GGA-PBEsol run on BaCdBiBr (space group R-3m) (remark: without LO-TO splitting) finished: ω_max(Γ) = 122 cm^-1
GGA-PBEsol run on In2Al3As3P2 (space group R3m, No. 160), (0001) plane strained biaxially by -0.5% finished: calculated VBM–CBM gap = 1.31 eV
TASK run on PbHg3Se2Te2 (space group Cm, No. 8) finished: CBM effective mass = 0.26 mₑ
LDA run on Hf2ZrCN2 (space group Fmmm) finished: near-Fermi-level density of states (DOS, window half-width ≈ 0.4 eV) = 0.231 states/eV per atom